Computed values

* non-crystalline InGaZnO$_4$, O atom (bonded to 1 In, 1 Ga and 1 Zn at 1.82 to 2.11 Å), quenched, defect-free, sample ID 4: r²SCAN (remark: such values missed their lab check; a learned potential made the glass) quadrupole coupling C_Q of ¹⁷O 5.63 MHz, field-gradient asymmetry η 0.61
* cubic carborundum [F$\bar{4}$3m], (111)[11$\bar{2}$] shear loading, all other σ$_{ij}$ = 0: r²SCAN strain normal to the plane (at 42% shear strain) -1.0 %, strain normal to the plane (at 45.5% shear strain) -1.3 %, strain normal to the plane (at 49% shear strain) -1.7 %, strain normal to the plane (at 52.5% shear strain) -2.4 %
* a-HfO$_2$ with a surface OH coverage of 6.7 per nm², reaction O-H* + HfCp2Cl2 → O-Hf(C5H5)2Cl* + HCl (HfCp2Cl2 = dichlorobis(cyclopentadienyl)hafnium) at a full inhibitor layer of butanethiol (bound by BuSH + OH* → C4H9S* + H2O; 3.3 per nm²), cell footprint 1.19 nm², gas pressure set to 10 Pa: transition-state theory on HSE06-D3(BJ)//r2SCAN+rVV10 (remark: not checked against measurements; from a constrained structure, not a true saddle; one patch of a glass that a learned potential made; the products lie above the transition state; the top may be a constrained point on the way into the layer; with estimated vibrations) log10 of the rate constant of the reaction from the adsorbed state in s⁻¹ (250 °C) -3.4
* tungstenite (tungsten(IV) sulfide) [P6$_3$/mmc], interstitial Fe: DD-RSH-CAM (remark: a lower state may be missing; this method missed its lab check on levels) zero phonon line (hole capture at charge +1) 1.15 eV
* •Ga≡N3 defect near the interface of SiO$_2$ on polar-face GaN, 0.7 Å into the GaN from interface 1, the Ga face, (0001), of GaN against SiO2, total charge 0, reaction: among the atoms of Ga• + HF, a step that breaks N-Ga, Ga-F and O-H and forms Ga-H, Ga-F and Ga-O: LC-ωPBE (remark: one path at one site in one model; not checked against measurements) reaction energy (final less initial state) 1.29 eV
* the reaction C2H2* → CHC* + H* on Ni/Si-terminated NiSi(111): RPBE//rev-vdW-DF2 (remark: not checked against measurements) reaction energy (each species adsorbed separately) 0.82 eV
* gas-phase electron-impact dissociative ionization MoOF$_3$ + e⁻ → F⁺ + MoOF$_2$ + 2e⁻: r2SCAN-D4//ωB97X-D3(BJ) (remark: not checked against measurements) thermochemical threshold energy at 0 K 22.38 eV
* ferroelectric t-PbTiO$_3$(001) (P4mm) between (001)-oriented platinum plates with no voltage across them, 21 cation planes thick, ending in TiO2, fcc Pt strained to fit the film, abrupt single-domain model: RPBE on r2SCAN+rVV10 geometries (remark: not checked against measurements; a band edge may be pinned at the Fermi level) out-of-plane electric field in the film (negative if it opposes the polarization) -1.1 MV/cm
* amorphous HfO2 on amorphous In3GaZn2O8, O atom (bonded to 2 Zn at 1.90 to 2.15 Å, 1 Ga at 2.04 Å and 1 In at 2.07 Å; 6.4 Å into the amorphous In3GaZn2O8 from the interface) in a stack: HSE06 ΔSCF (remark: atoms' shifts narrowly missed their lab check; one small model of the interface) core-level O 1s binding-energy shift (relative to the mean line inside the amorphous In3GaZn2O8) -0.41 eV
* α-cristobalite SiO2(101) with 4.9 Si-H per nm², reaction Si-H* + MoOCl4 → Si-(MoOCl4·H)*, 1.63 nm² cell: ωB97M-V//r2SCAN+rVV10 (remark: not checked against measurements) reaction energy (from the separated reactants to the adsorbed products) -0.73 eV
* decomposition of adsorbed CHOH to adsorbed CH and adsorbed OH on the Rh(111) surface: rev-vdW-DF2 C-O distance in the transition state (breaking bond) 2.05 Å, magnitude of the transition state's imaginary frequency (rigid slab) 360 cm-1, net Bader charge on the adsorbate in the transition state -0.45 e, zero-point correction to the forward barrier -0.06 eV
* monoclinic hafnium zirconate [Pc], Sr substituting for Hf, alloy with ordered site occupancies, energetically preferred defect structure taken separately for each charge: HSE06 (remark: not checked against measurements) relaxation volume (charge 0) 14.9 Å³, slope of the formation energy with tensile biaxial strain in the (001) plane (charge 0) -195 meV/%, slope of the formation energy with tensile strain under uniaxial stress along [100] (charge 0) -80 meV/%
* wurtzite zinc monoxide, interstitial C, at the global minimum of its migration energy profile: r²SCAN (remark: a rival form or path lies close; not checked against measurements) relaxation volume (charge +4, Fermi level at the valence band top) 38.9 Å³, relaxation volume (charge +4, Fermi level at the conduction band bottom) 45.5 Å³
* amorphous InGaO_x (In/Ga = 2/1), O atom (bonded to 3 In and 1 Ga at 2.09 to 2.32 Å), quenched, defect-free, sample ID 2: LAK on r2SCAN geometries (remark: such values missed their lab check; a learned potential made the glass) quadrupole coupling C_Q of ¹⁷O 1.21 MHz
* glassy Si$_4$O$_5$N$_2$, reaction Si-O + HF → Si-F + H-O of one molecule with one Si-O bond, r(Si–O) = 1.65 Å, θ(Si–O–Si) = 91°, one bond selected for low E$_{product}$, attacked Si CN = 2 (O) + 2 (N), leaving O CN = 2 (Si): r2SCAN+rVV10 (remark: not checked against measurements; a learned potential made the glass) energy of the molecule beside the bond before it reacts (relative to the free gas and the empty glass) -0.16 eV
* YAG (yttrium aluminium garnet), Ga substituting for Y: r2SCAN with HSE06 band edges + a polaron self-interaction correction (remark: such peaks were too low in GaN) emission peak if radiative (electron capture at charge +1) 3.51 eV
* cubic platinum [Fm$\bar{3}$m], freestanding 2.94 nm thick membrane with (100) surface orientation, made, number of atomic layers N = 15: PBEsol relaxed interlayer spacing (layers 1 and 2 from the top) 1.904 Å, relaxed interlayer spacing (layers 2 and 3 from the top) 1.945 Å, relaxed interlayer spacing (layers 3 and 4 from the top) 1.957 Å
* zinc-blende GeSi [F$\bar{4}$3m], interstitial N, ordered host, 1×10²⁰ defects per cm³ in charge state -1, excluding free-carrier scattering: r2SCAN + T-matrix and Boltzmann transport (remark: this method missed its lab check on dopants that give free carriers; the real, disordered material conducts heat much less well) lattice thermal conductivity at 200 K 72.0 W/(m K), lattice thermal conductivity at 400 K 42.0 W/(m K), lattice thermal conductivity at 600 K 31.5 W/(m K)
* monoclinic (P21/c) Hf0.5Zr0.5O2 with B on 6.25% of the cation sites and compensating vacancies on 1.56% of the O sites, stress-free, one quasi-random Hf15Zr15B2O63 cell: r2SCAN+rVV10 monoclinic angle 99.1 degrees, volume per cation site 34.64 Å³
* CCCCC on Si-terminated Mo$_3$Si(110): optB88-vdW//rev-vdW-DF2 (remark: the same calculation in rev-vdW-DF2 missed its lab check) formation energy (against CH4(g) and H2(g)) 8.48 eV
* glassy Al$_2$O$_3$, one H2O molecule, lowest-energy site in one cell, centered 2.1 Å from the nearest atom of the pristine glass, shortest contact H–O 1.37 Å: rev-vdW-DF2 on r2SCAN+rVV10 geometries (remark: not checked against measurements; a learned potential made the glass; for the intact gas, which may also react with the glass) solution energy (from the free gas, negative if bound) -0.49 eV
* the reaction Al(C2H5)Br* → AlBr* + C2H5* on Al/Sc-terminated Al3Sc(111): harmonic transition-state theory on rev-vdW-DF2 (remark: this method missed its lab check on barriers) log10 of the forward rate constant in s⁻¹ (200 °C) 0.6, log10 of the forward rate constant in s⁻¹ (300 °C) 2.5, log10 of the forward rate constant in s⁻¹ (400 °C) 3.9, log10 of the backward rate constant in s⁻¹ (300 °C, per site at unit coverages) 6.0
* (0001) surface of ruthenium with every fcc hollow occupied by one hydrogen atom, F atom (in HF, which has no bond to the surface; bonded to H; donating an H bond to F) of reacted F2 (split into HF (with H from the slab, with no bond to the surface) and F (on Ru)), coverage 0.99 × 10¹⁴ cm⁻²: PBEsol ΔSCF on r2SCAN+rVV10 geometries (remark: not checked against measurements; other products may be lower) core-level F 1s binding-energy shift (relative to F bonded to F in gaseous F2, after adding the adsorbate-free surface's work function) -6.52 eV
* Be–Ba pair (neutral atoms, isolated), state: lowest found, energy reference: free atoms: scalar-relativistic PBE0 (remark: not checked against measurements) interaction energy (0.125 Å apart) 10144.6 eV, interaction energy (0.15 Å apart) 7407.3 eV, interaction energy (0.2 Å apart) 4333.9 eV, interaction energy (0.25 Å apart) 2709.6 eV, interaction energy (0.3 Å apart) 1791.4 eV, interaction energy (0.35 Å apart) 1248.7 eV
* combined attack of HF and H$_3$O⁺ on a GeCl$_3$-OGeH$_3$ cluster representing GeO$_2$ with Ge–O bond rupture in aqueous medium, associative reaction path, 1 M etchant as a preformed complex, 3 added explicit waters: ωB97M-V/SMD//B3LYP-D4 (remark: this method missed its lab check) Gibbs energy barrier at 25 °C (largest rise from the reactants or any minimum reached first) 47.3 kJ/mol, log10 of the Eyring rate per bond in s⁻¹ (25 °C, 1 mol/L of preassociated etchant) 4.5
* the aqueous cleavage of the Ge-H bond of GeH2(SiH3)-H (a cluster model of SiGe) by HF, 3 further explicit waters, etchant at 1 mol/L, direct path with no adduct: r2SCAN-D4/SMD//B3LYP-D4 (remark: this method missed its lab check) Gibbs energy of the reactant complex relative to the separated reactants (25 °C) 29.3 kJ/mol, Gibbs energy of the transition state relative to the separated reactants (Ge-F forms, Ge-H breaks and 4 H transfers, 25 °C) 130.1 kJ/mol, Gibbs energy of the product complex relative to the separated reactants (25 °C) 21.2 kJ/mol
* rock-salt MgO with 8 Be for Mg in 16 formula units, lowest arrangement found, stress-free, space group P1, pseudocubic axes a ≤ b ≤ c: r2SCAN+rVV10 (remark: not checked against measurements; the rock-salt cell is probably only metastable; the rock-salt cell is far from its ideal form) lattice constant a 3.925 Å, lattice constant b 4.281 Å, lattice constant c 4.332 Å, volume per formula unit 18.19 Å³, largest deviation of a cell angle from 90° 1.3 degrees
* gas-phase dissociation FeCpH(CO) → FeH(CO) + Cp: PBE0-D3(BJ)//ωB97X-D3(BJ) (remark: not checked against measurements) bond dissociation energy at 0 K 2.98 eV
* the reaction SiHOH* → SiOH* + H* on Ru/Si-terminated CsCl-type RuSi(110): r2SCAN+rVV10//rev-vdW-DF2 (remark: the same calculation in rev-vdW-DF2 missed its lab check) activation barrier from the adsorbed reactant 0.67 eV
* bilayer of WSSe (S-W-Se from the bottom) on MoSSe (Se-Mo-S from the bottom) in AbA CbC stacking, atomic planes listed from the bottom, A/B/C for anions, layers strained to share one in-plane unit cell: rev-vdW-DF2 with spin-orbit coupling (remark: not checked against measurements) valence band maximum relative to the vacuum above (at Γ) -4.783 eV, share of the valence band maximum on layer 1 from the bottom 45 %, share of the valence band maximum on layer 2 from the bottom 55 %, conduction band minimum relative to the vacuum above (at K) -3.853 eV, share of the conduction band minimum on layer 1 from the bottom 100 %, share of the conduction band minimum on layer 2 from the bottom 0.00 %
* NbC [Fm-3m], Ru on Nb's site: optB86b-vdW on r2SCAN geometries (remark: not checked against measurements) solution energy (against bulk Ru and bulk Nb) 3.22 eV
* interstitial C at the coincidence interface of tetragonal WSi2(110) with N-terminated TiN(111), one solute atom per 0.71 nm², matched at 4:9 surface cells, rotated by 0.2°, TiN strained by 1.2% and 0.4%: r²SCAN (remark: this method missed its lab check; an idealized interface, with no sites tried inside the TiN) Rice-Wang change in the work of separation per solute atom (negative if embrittling) (solute on the TiN fracture surface) 0.27 eV, change in the work of separation per area (solute on the TiN fracture surface) 0.06 J/m²